According to r2SCAN+rVV10 on rescaled PBEsol geometries, the solute Au on the (111) surface of Cu (Fm-3m) (unreconstructed, with the B step (close-packed, with a triangular microfacet), on the vicinal (332) surface with terraces 11.7 Å wide, one Au per 7.6 Å of step) (remark: this method missed its lab check) has an energetic preference for the best step site over the best terrace site (positive for accumulation at steps) of 0.06 eV, a shift in step-edge energy per unit length for terrace-to-step transfer of gold of -8 meV/Å, a log10 enrichment factor of the preferred step site over the preferred terrace site from dilute-limit Boltzmann statistics at 25 °C of 1.0, a log10 enrichment factor of the preferred step site over the preferred terrace site from dilute-limit Boltzmann statistics at 200 °C of 0.6 and a log10 enrichment factor of the preferred step site over the preferred terrace site from dilute-limit Boltzmann statistics at 400 °C of 0.4.